compound, symmetry, theory, formation energy [eV per atom]
Rb2PtI6, Fm-3m, BLYP, -1.11
TiGeO4, Cmmm, r²SCAN, -2.60
ordered In0.5Ga0.25Al0.25N, "Pm, #6", PBEsol, -0.52
Al5As3InP2Sb, "Cm, #8", r²SCAN, -0.52